Within r2SCAN meta-GGA, BaPdO$_2$ [Cmcm] is found to have a net spin moment of 0.00 μB per atom.

Within r2SCAN meta-GGA, Cu$_2$Au$_2$O$_3$ [I4$_1$/amd] is found to have a net spin moment of 0.00 μB per atom.

Within r2SCAN meta-GGA, Sr$_2$La$_6$O$_9$ [R$\bar{3}$m] (remark: the magnetic order is undecided) is found to have a net spin moment of 0.09 μB per atom.

Within r2SCAN+rVV10, Li$_7$TaO$_6$ [R3] is found to have a net spin moment of 0.00 μB per atom.

Within r2SCAN+rVV10, ordered Ba$_{1.5}$Sr$_{0.5}$C$_3$ [Pm] is found to have a net spin moment of 0.00 μB per atom.

BeF$_2$ (beryllium fluoride) [I4/mcm] was studied in r2SCAN+rVV10, where its net spin moment equals 0.00 μB per atom.

tetragonal CuCr$_2$B$_2$ [I$\bar{4}$m2] was studied in r2SCAN meta-GGA, where its net spin moment equals 0.00 μB per atom.

Within HSE06+D3, ordered Mg$_{0.8}$Cd$_{0.2}$Te [Cm] is found to have a net spin moment of 0.00 μB per atom.

Hf$_2$(BO$_4$)(AsO$_4$) [I$\bar{4}$] was studied in r2SCAN meta-GGA, where its net spin moment equals 0.00 μB per atom.

Within r2SCAN+rVV10, CdGe3S4 [R-3m] is found to have a net spin moment of 0.00 μB per atom.

Within r2SCAN meta-GGA, Ta$_2$Co$_3$Ge [P6$_3$/mmc] is found to have a net spin moment of 0.00 μB per atom.

Mg2Ni2Zn [I4/mmm] was studied in r2SCAN meta-GGA, where its net spin moment equals 0.00 μB per atom.

ThTa$_2$ [P6$_3$/mmc] was studied in r2SCAN meta-GGA, where its net spin moment equals 0.00 μB per atom.

Within r2SCAN meta-GGA, Hf$_2$Bi [P4/nmm] is found to have a net spin moment of 0.00 μB per atom.

Nb$_2$In$_5$ [P4/mbm] was studied in r2SCAN meta-GGA, where its net spin moment equals 0.00 μB per atom.

Within r2SCAN+U+rVV10, Mn$_3$H$_4$As$_2$O$_8$ [P$\bar{3}$] (remark: the magnetic order is undecided) is found to have a net spin moment of 0.29 μB per atom.

Within r2SCAN meta-GGA, Fe$_5$AlSi$_4$ [P4/mmm] is found to have a net spin moment of 0.00 μB per atom.

Ca$_6$Ni$_8$Cu$_8$Si$_7$H [Fm$\bar{3}$m] was studied in r2SCAN meta-GGA, where its net spin moment equals 0.00 μB per atom.

Within r2SCAN meta-GGA, VPt$_2$N [R3m] (remark: the magnetic order is undecided) is found to have a net spin moment of 0.05 μB per atom.

Within GGA-PBEsol, Zr2Sn [P63/mmc] is found to have a net spin moment of 0.00 μB per atom.

Within r2SCAN meta-GGA, Cs$_{16}$Ag$_8$Bi$_7$AuCl$_{48}$ [I4/mmm] is found to have a net spin moment of 0.00 μB per atom.

Ca$_5$Au$_2$Sb [I4/mcm] was studied in r2SCAN meta-GGA, where its net spin moment equals 0.05 μB per atom.

Rb$_3$Pd$_9$Ge$_4$Si$_2$ [Cmcm] was studied in r2SCAN meta-GGA, where its net spin moment equals 0.00 μB per atom.

Within r2SCANh, La$_{12}$Ta$_3$ReO$_{28}$ [Pm] (remark: the magnetic order is undecided) is found to have a net spin moment of 0.05 μB per atom.